First-principles data

## Ca8Pt2Zn (space group Cm)
r2SCAN results
Drude plasma energy ħΩ_p: 2.26 eV
√⟨v_F²⟩: 2.96 ×10⁵ m/s
ρ·λ: 31.0 ×10⁻¹⁶ Ω m²
lowest Drude plasma frequency: 2.12 eV
maximum plasma frequency: 2.46 eV
product of bulk resistivity and mean free path (ρ0λ) along the optimal axis: 26.6 ×10⁻¹⁶ Ω m²

## SrCa5Sb4 (space group C2/m)
r2SCAN results
r2SCAN band gap without spin-orbit coupling: 0.55 eV